DFT results

According to r2SCAN+rVV10, L1₁-ordered PtCu has an atomic volume of 13 Å³/atom.

According to r²SCAN, a (10-10)-oriented surface of SrSn4O9 (P321, trigonal) has an E_surf of 0.8 J/m².

According to r²SCAN, a (1 0 0)-oriented surface of Au8GeS6 (Pna2_1, orthorhombic) has a valence band maximum below the vacuum level of 5.5 eV.

At the r²SCAN level, Sc2SiSe (I4_1/amd, tetragonal) (temperature: 300) (remark: without scattering by electrons; metallic, and in good metals electrons carry most of the heat; the lattice part leaves out scattering by electrons, so may be too high) shows a max. principal κL (300 K, BTE, r2SCAN) of 23.78 W/m-K, an isotropic average of the lattice thermal conductivity tensor at 300 K without isotopic disorder (phonon Boltzmann equation, r2SCAN meta-GGA) of 22.47 W/m-K, a lattice thermal conductivity along the a axis at 300 K from the Boltzmann transport equation with r2SCAN of 23.78 W/m-K, a BTE-calculated b-direction phonon thermal conductivity κph at 300 K in r2SCAN of 23.78 W/m-K and a lattice thermal conductivity κL in the c direction at 300 K from the phonon BTE with the r2SCAN functional of 16.22 W/m-K.

At the r²SCAN level, a (1 1 0)-oriented surface of orthorhombic Gd2TiO5 shows an E_surf of 1.0 J/m².

According to HSE06 with spin-orbit coupling, Al2TeSe2 (I41md) has an E_inv (HSE06, negative for inverted bands) of 3.08 eV and an energy gap Eg from HSE06 with spin-orbit interaction of 3.00 eV.

At the HSE06, with r2SCAN's spin-orbit correction level, PbGe3Se4 (Pm, monoclinic) shows a calculated photodiode band gap of 0.87 eV.

According to r2SCAN+U with independent particles and HSE06's gap, where absorption reaches 1 per μm, LiMnTiO4 (Imma, orthorhombic) (gap: HSE06, wavelength: 589, thickness: 50) (remark: by direct transitions alone, 0.11 eV above the indirect gap) has a photon energy at α = 1 × 10⁴ cm⁻¹ of 2.73 eV.

According to r2SCAN+rVV10, HfTe5 (Cmcm, orthorhombic) has a bulk modulus K of 25 GPa.

At the r²SCAN level, Pt2PdSi (C2/m, monoclinic) shows an atomic volume of 15 Å³/atom.

At the r²SCAN level, a (1 2 1)-oriented surface of perovskite CaRhO3 shows an E_surf of 1.4 J/m².

At the HSE level, BaMg2S3 (Immm, orthorhombic) shows a formation energy from the elements of -1.8 eV/atom.